1. bare rutile TiO2(110), reaction Ti* + 2 Al(C2H5)3(g) → [2 Al in Ti's place, with 2 C2H5 adsorbed]* + Ti(C2H5)4(g) at a top Ti atom (originally bonded to 5 O), 1.15 nm² cell: rev-vdW-DF2//r²SCAN+rVV10 (remark: not checked against measurements; a state may be metastable; sensitive to the slab's thickness; the new atom lies far from the old one's site) ΔE_conv -1.93 eV
2. uncovered (110) surface of GeO2 in the rutile structure, reaction Ge* + 2 AlCl3(g) → [2 Al in Ge's place, with 2 Cl adsorbed]* + GeCl4(g) at a top Ge atom (originally bonded to 5 O), 1.43 nm^2 surface supercell: rev-vdW-DF2//r²SCAN+rVV10 (remark: not checked against measurements; sensitive to the slab's thickness; the new atom lies far from the old one's site) ΔE_conv -4.70 eV